monoclinic HfO2, S_O-Sr_Hf pair, charge -1, spin 1/2, on the O site with 3 Hf at a mean 2.08 Å, about C1 symmetry, nucleus: O with 3 Hf at 2.06 to 2.25 Å and 1 S at 2.33 Å, 2.33 Å from the atom with the most spin
functional: r2SCAN on HSE06 geometries
remark: this charge is never the stable one; in a test radical the isotropic part was over 25% off the all-electron value
¹⁷O Fermi contact term: -69.4 MHz
electron–nuclear dipolar coupling constant T for ¹⁷O (A∥ = A_iso + 2T): -46.4 MHz